Calculated properties

Ac2O2(CN2) (P-3m1) by r2SCAN meta-GGA -> electron density of states mass 0.55 m_e, effective density of conduction states at 300 K 1e+19 per cm³, distance to the next conduction band 1.02 eV, hole mass 1.8 m_e, hole density of states mass 12 m_e, effective density of valence states at 300 K 1e+21 per cm³
rhombohedral yttrium scandate (R-3, No. 148) by r2SCAN meta-GGA -> electron density of states mass 5.5 m_e, effective density of conduction states at 300 K 3.2e+20 per cm³, distance to the next conduction band 0.02 eV, hole mass 3.3 m_e, hole density of states mass 15 m_e, effective density of valence states at 300 K 1.4e+21 per cm³
alpha-cobalt(II) pyrophosphate (P21/c, No. 14) by r2SCAN+U -> electron density of states mass 21 m_e, effective density of conduction states at 300 K 2.4e+21 per cm³, distance to the next conduction band of its spin 0.00 eV, hole mass 14 m_e, hole density of states mass 8.6 m_e, effective density of valence states at 300 K 6.3e+20 per cm³
orthorhombic BaAgP3O9 (P212121, No. 19) by r2SCAN meta-GGA -> electron density of states mass 0.55 m_e, effective density of conduction states at 300 K 1e+19 per cm³, distance to the next conduction band 0.71 eV, hole mass 36 m_e, hole density of states mass 20 m_e, effective density of valence states at 300 K 2.3e+21 per cm³
CsMoH2Cl8 (P-1) by r2SCAN+U+rVV10 -> electron density of states mass 6.2 m_e, effective density of conduction states at 300 K 3.9e+20 per cm³, distance to the next conduction band of its spin 0.04 eV, hole mass 10 m_e, hole density of states mass 7.8 m_e, effective density of valence states at 300 K 5.5e+20 per cm³
tetragonal Cu2NiO4 (I41/a, No. 88) by r2SCAN+U -> electron density of states mass 8.6 m_e, effective density of conduction states at 300 K 6.3e+20 per cm³, distance to the next conduction band of its spin 0.33 eV, hole mass 7.1 m_e, hole density of states mass 11 m_e, effective density of valence states at 300 K 9.4e+20 per cm³
monoclinic Sr2Ni(BO3)2 (C2/m, No. 12) by r2SCAN+U -> electron density of states mass 11 m_e, effective density of conduction states at 300 K 9e+20 per cm³, distance to the next conduction band of its spin 0.14 eV, hole mass 2.7 m_e, hole density of states mass 5.4 m_e, effective density of valence states at 300 K 3.2e+20 per cm³
tetragonal K2MgCrF6 (I4/mmm, No. 139) by r2SCAN+U -> electron density of states mass 5.0 m_e, effective density of conduction states at 300 K 2.8e+20 per cm³, distance to the next conduction band of its spin 2.25 eV, distance to the conduction bottom of the other spin 0.90 eV, hole mass 22 m_e, hole density of states mass 16 m_e
C20H10Cl2N2 (C2/c) by r2SCAN+rVV10 -> electron density of states mass 3.6 m_e, effective density of conduction states at 300 K 1.7e+20 per cm³, distance to the next conduction band 0.00 eV, hole mass 3.0 m_e, hole density of states mass 6.3 m_e, effective density of valence states at 300 K 4e+20 per cm³
triclinic Mn7(HPO4)4(PO4)2 (P-1, No. 2) by r2SCAN+U -> electron density of states mass 0.31 m_e, effective density of conduction states at 300 K 4.3e+18 per cm³, distance to the next conduction band of its spin 0.94 eV, distance to the conduction bottom of the other spin 0.14 eV, hole mass 5.0 m_e, hole density of states mass 5.9 m_e
monoclinic Bi2FePdO6 (P21/c, No. 14) by r2SCAN+U -> electron density of states mass 1.8 m_e, effective density of conduction states at 300 K 6e+19 per cm³, distance to the next conduction band of its spin 0.34 eV, hole mass 1.2 m_e, hole density of states mass 2.5 m_e, effective density of valence states at 300 K 9.7e+19 per cm³
NaAcOBr2 (P4/nmm) by r2SCAN+rVV10 -> electron density of states mass 1.2 m_e, effective density of conduction states at 300 K 3.3e+19 per cm³, distance to the next conduction band 0.20 eV, hole mass 2.8 m_e, hole density of states mass 4.4 m_e, effective density of valence states at 300 K 2.3e+20 per cm³